Calculations on the indium gallium oxide InGaO3 (No. 161) (+1.6% biaxial strain in the (0001) plane) with GW (G0W0@PBE) yield a computed bandgap energy of 2.82 eV. As measured, unstrained InGaO3 (β-Ga2O3 type, C2/m) has a band gap of 3.3 eV (approximate).

With PBEsol, we obtain for the tantalum niobium selenide TaNb3Se6 (No. 6) (+1% biaxial strain in the (001) plane) a computed bandgap energy of 0.00 eV.